First-principles data

| Compound | Symmetry | Method | Result |
|---|---|---|---|
| monoclinic IrSnSe | P2_1/c | r²SCAN | rate of change of the band gap with pressure 4.8 meV/GPa; calculated dE_g/d ln V -0.63 eV; K 131 GPa |
| trigonal Cu2Mg2Ca3As4 | P-3m1 | r²SCAN | K0 63 GPa |
| Zr5Rh | C2/m | r²SCAN | mean atomic volume 21.2 Å3/atom |
| orthorhombic AuGe2SiP4 | Fmm2 | r²SCAN | shortest Si–P bond length 2.25 angstrom; shortest Ge–P bond length 2.37 angstrom; shortest Au–P bond length 2.41 angstrom |